Simulation summary

When HgZn4Te5 (space group R3m) (+1.5% uniaxial strain along [1-100]) is calculated with HSE, the mean transverse strain is -0.413 %. When Be1 Hg3 S3 Te1 (space group R3m) (-1.6% [1-100] uniaxial strain) is calculated with HSE, the mean transverse strain is 0.520 %. We ran r²SCAN on S1 Zr2 (space group P6_3/mmc) (+0.75% [0001] uniaxial strain) and found that its mean transverse strain is -0.220 %. We ran r2SCAN+D3(BJ) on HfTi4S4Se6 (space group P3m1) (-1.2% uniaxial strain along [1-100]) and found that its mean transverse strain is 0.260 %. When Zr2PtS6 (space group P-3m1) (+2% uniaxial strain along [1-100]) is calculated with HSE06+D3, the mean transverse strain is -0.427 %. When 3R-tantalum disulphide (-1% [0001] uniaxial strain) is calculated with r2SCAN+D3(BJ), the mean transverse strain is 0.021 %. When Sn2Ge5Si (space group P3m1) (+3% uniaxial strain along [0001]) is calculated with r²SCAN, the mean transverse strain is -0.406 %. When Al1 Cu2 Mg8 Zn1 (space group P422) (-1% [001] uniaxial strain) is calculated with r²SCAN, the mean transverse strain is 0.254 %. We ran r²SCAN on In2 P2 S2 Se1 Te5 (space group P1) (+1% [010] uniaxial strain) and found that its mean transverse strain is -0.326 %. When As1 I1 Ra2 (space group R-3m) (-2% [11-20] uniaxial strain) is calculated with r²SCAN, the mean transverse strain is 0.595 %. We ran r²SCAN on tetra-auricupride (AuCu) (-1% [110] uniaxial strain) and found that its mean transverse strain is 0.440 %. We ran HSE on Ag2 Mg1 Se4 Si1 (space group I-42m) (-3% [001] uniaxial strain) and found that its mean transverse strain is 1.194 %. We ran r2SCAN+rVV10 on SiC (space group P-6m2) (-0.5% uniaxial strain along [11-20]) and found that its mean transverse strain is 0.092 %. When Al8 As3 P4 Sb1 (space group P3m1) (-2.25% [11-20] uniaxial strain) is calculated with r²SCAN, the mean transverse strain is 0.519 %. We ran HSE on Ba3 O1 S2 (space group P-3m1) (+2.4% [1-100] uniaxial strain) and found that its mean transverse strain is -0.800 %. When Al2 Bi1 P1 (space group I-42d) (+1.5% [001] uniaxial strain) is calculated with r²SCAN, the mean transverse strain is -0.487 %. We ran r²SCAN on Bi2 Mg1 O6 (space group P4_2/mnm) (+2% [001] uniaxial strain) and found that its mean transverse strain is -0.667 %. When scheelite-type yttrium vanadate (+1% [001] uniaxial strain) is calculated with r²SCAN, the mean transverse strain is -0.263 %. We ran r²SCAN on As2 Cs1 K2 Rb3 (space group P3m1) (+2% [0001] uniaxial strain) and found that its mean transverse strain is -0.369 %. We ran r²SCAN on LaCr2Si2C (space group P4/mmm) (+1% uniaxial strain along [001]) and found that its mean transverse strain is -0.154 %. We ran r2SCAN+rVV10 on hexagonal GST147 (+1.6% [1-100] uniaxial strain) and found that its mean transverse strain is -0.511 %. We ran r2SCAN+D3(BJ) on 1T-TaSe2 (space group P-3m1) (+1.6% uniaxial strain along [11-20]) and found that its mean transverse strain is -0.314 %. We ran HSE on chalcopyrite zinc tin diphosphide (+0.8% [001] uniaxial strain) and found that its mean transverse strain is -0.261 %. When Mg2ZnO3 (space group I4/mmm) (+1.6% uniaxial strain along [001]) is calculated with r²SCAN, the mean transverse strain is -0.434 %. When magnesium germanium nitride (space group R-3m) (+1% [11-20] uniaxial strain) is calculated with GGA-PBEsol, the mean transverse strain is -0.185 %. We ran HSE on S4 Te1 Zn5 (space group P3m1) (-1% [1-100] uniaxial strain) and found that its mean transverse strain is 0.278 %. When LiNbO3-type magnesium titanium trioxide (+2% [11-20] uniaxial strain) is calculated with r²SCAN, the mean transverse strain is -0.535 %. When Al2 As3 In2 Sb1 (space group R3m) (+3% [1-100] uniaxial strain) is calculated with r²SCAN, the mean transverse strain is -0.716 %. We ran r²SCAN on Cu3 Mg2 S4 Te1 (space group R3m) (-1.5% [0001] uniaxial strain) and found that its mean transverse strain is 0.460 %. When Sc2HfIr2 (space group P-3m1) (+1.5% uniaxial strain along [11-20]) is calculated with r²SCAN, the mean transverse strain is -0.531 %. When Mg1 O2 Zn1 (space group P4/mmm) (-0.5% [110] uniaxial strain) is calculated with r²SCAN, the mean transverse strain is 0.157 %. We ran r²SCAN on Ba1 Ir1 O6 Rh1 (space group P312) (+0.5% [0001] uniaxial strain) and found that its mean transverse strain is -0.074 %.